Calculations on monoclinic AcI3 (actinium iodide) (space group P2_1/m, monoclinic) with r2SCAN+rVV10 yield a Debye mean of the sound speeds of 1.30 km/s, a highest sound speed in any direction of 2.57 km/s, a lowest sound speed in any direction of 0.95 km/s, an acoustic impedance of a polycrystal of 10.1 MRayl and a least lattice thermal conductivity at 300 K by Cahill's model of 0.18 W/(m K).